According to r2SCAN+rVV10, t-HfO2:Ca (P42/nmc) with 3.12% Ca on the cation sublattice and 1.56% charge-compensating V_O on the O sublattice (stress-free, Hf31CaO63 SQS supercell, one configuration) has an average QTAIM atomic charge of Ca of 1.58 e, an average QTAIM atomic charge of Hf of 2.74 e and an average QTAIM atomic charge of O of -1.37 e.

At the r2SCAN+rVV10 level, tetragonal (P42/nmc) HfO2 with Ca on 3.12% of the cation sites and compensating vacancies on 1.56% of the O sites (clamped to the polar phase's (111) plane at 0% biaxial strain, in its own lowest orientation, one quasi-random Hf31CaO63 cell) (remark: the tetragonal cell is distorted, and is tetragonal only on average) shows an average QTAIM atomic charge of Ca of 1.59 e, an average QTAIM atomic charge of Hf of 2.73 e and an average QTAIM atomic charge of O of -1.37 e.